Calculated properties

crystal & space group & method & refractive index at long wavelengths & electronic permittivity & refractive index at 589 nm & birefringence at long wavelengths & birefringence at 589 nm & Abbe number \\
\hline
LaYNBr3 & C2/m & r²SCAN+rVV10 shifted to the HSE06 gap & 2.06 & 4.24 & 2.13 & 0.063 & 0.077 & 21 \\